BaZnOS [Pca21], (100) surface, 12.5 Å film
functional: DFT (PBEsol)
electron affinity: 2.38 eV

SrPt₃P [No. 12], Al-for-Pt substitution (12-fold site), site fraction 1/18
functional: DFT (PBEsol)
substitution energy: 0.05 eV

HfPd₄Al₃ [No. 166], (112̄0)-oriented surface, 4.4 Å thick film
functional: DFT (PBEsol)
calculated band gap: 0.00 eV

Cd₅S₃Se₂ [No. 71]
functional: HSE06 hybrid DFT
calculated smallest direct gap: 0.891 eV

Pt3NiAl5 [P3m1], Fe substituting for Al (site 4 of 5), 1 in 20
functional: DFT (PBEsol)
lattice constant a: 4.136 Å
lattice constant c: 10.06 Å
mean distance from the doped site to its 10 nearest neighbours: 2.747 Å
change in volume per atom: -0.358 %

Ni₂GaGe₂ [No. 59], (100)-oriented surface, 8.0 Å thick film
functional: DFT-LDA
work function: 4.70 eV

Mg₇In [No. 225], neutral missing In atom, 64-atom supercell, Mg-rich conditions
functional: r2SCAN meta-GGA
remark: doubtful
formation energy: 0.96 eV

BaCuAs [No. 109], S-for-As substitution, site fraction 1/10
functional: r2SCAN+rVV10
substitution energy: -0.67 eV

Co6Pd [P-3m1], Pt substituting for Co (site 2 of 6), 2.08% Pt
functional: DFT (PBEsol)
lattice constant a: 2.528 Å
lattice constant c: 28.35 Å
mean distance from the doped site to its 12 nearest neighbours: 2.566 Å
change in volume per atom: 0.848 %

YIrZn₄ [No. 216], neutral missing Ir atom, 24-site supercell
functional: WC
remark: doubtful
net spin moment of the cell: 0.002 μB
largest spin moment on one atom: 0.000 μB

AlB2-type NbB₂ [No. 191]
functional: r2SCAN meta-GGA
lattice constant a: 3.101 Å
lattice constant c: 3.323 Å
density: 6.871 g/cm³
mean distance to the nearest neighbour: 2.008 Å
mean distance from Nb to its 12 nearest neighbours: 2.443 Å
lab value: a = 3.089, c = 3.3 Å (ε, AlB2 type), density = 6.98 g/cm³ (hexagonal)

Hf₂TiTe₆, neutral missing Te atom (next to 3 Hf) in a sheet, 27-atom supercell, referenced to the pure elements
functional: r2SCAN+SOC
remark: doubtful: it includes the strain energy of another functional's geometry
formation energy: 2.71 eV

MnRh₂S₄ [No. 141], Cu-for-Mn substitution, site fraction 1/4
functional: SOGGA11
net spin moment of the cell: 4 μB
largest spin moment on one atom: 3.894 μB

PtTe [No. 166], Ca-for-Pt substitution, dopant: Ca, 7.14%
functional: vdW-DF3-opt2
density of states within about 0.4 eV of the Fermi level: 0.536 states/eV per atom

Fe7GaAl4 [P-3m1], Cd substituting for Al (next to 1 Al, 10 Fe and 3 Ga), 1 in 12
functional: DFT (PBEsol)
density of states within about 0.4 eV of the Fermi level: 0.790 states/eV per atom
spin polarisation near the Fermi level: -29.34 %
net spin moment of the cell: 39.21 μB
largest spin moment on one atom: 2.239 μB

IrBiS [No. 29], Pb-for-Bi substitution, site fraction 1/8
functional: optB88-vdW
substitution energy: 0.57 eV